{"compound": "CdCu2B2O6", "space_group": "P2_1/c, #14", "method": "r2SCAN", "mn* at 13° to the bc-plane normal [m₀]": 18, "electron effective mass along [010] [m₀]": 31}
{"compound": "InTlLi2S4", "space_group": "I-4, #82", "method": "r2SCAN", "electron eff. mass (ab plane) [m₀]": 0.35, "electron effective mass along [001] [m₀]": 0.44}
{"compound": "Cd(SH)Br", "space_group": "P63mc", "method": "r2SCAN+rVV10", "electron eff. mass (ab plane) [m₀]": 0.25, "electron effective mass along [001] [m₀]": 0.34}
{"compound": "inverse spinel nickel manganite", "space_group": "Imma, #74", "method": "r2SCAN+U", "electron effective mass along [010] [m₀]": 0.85, "conduction-band effective mass along a [m₀]": 0.85, "electron effective mass along [001] [m₀]": 1.4}
{"compound": "MoK2F5", "space_group": "C2/c, #15", "method": "r2SCAN+U", "electron effective mass along [001] [m₀]": 0.48, "electron effective mass along [010] [m₀]": 2.3, "electron effective mass perpendicular to the bc plane [m₀]": 3.0}
{"compound": "C9H10HoNO9", "space_group": "P-1, #2", "method": "r2SCAN+rVV10", "electron effective mass in a direction tilted 12 degrees from the c axis [m₀]": 10, "electron effective mass m* along a direction tilted 14° from the reciprocal axis b* [m₀]": 28, "effective mass of electrons at an angle of 14° to the crystallographic a axis [m₀]": 33}
{"compound": "AcCaAsH2", "space_group": "Cmcm, #63", "method": "r2SCAN", "electron effective mass along [010] [m₀]": 0.25, "conduction-band effective mass along a [m₀]": 0.44, "electron effective mass along [001] [m₀]": 0.44}
{"compound": "YNiPuO6", "space_group": "P-31c", "method": "r2SCAN+U", "electron eff. mass (ab plane) [m₀]": 19}